## monoclinic HfO2 (No. 14), Fe dopant on a Hf site, charge +1, spin 5/2, about C1 symmetry, nucleus: O with 1 Fe at 1.87 Å and 2 Hf at 2.09 to 2.10 Å, 1.87 Å from the atom with the most spin
HSE06 hybrid DFT results
¹⁷O Fermi contact term: -3.05 MHz
anisotropic part b of the ¹⁷O hyperfine interaction (A∥ = a_iso + 2b): 4.02 MHz
quadrupolar coupling constant χ of oxygen-17: -5.86 MHz
EFG asymmetry parameter η: 0.16
spin density integrated over the atom's Voronoi cell: -0.024 electrons
s contribution to the site's PAW-sphere spin magnetisation: 0.001 electrons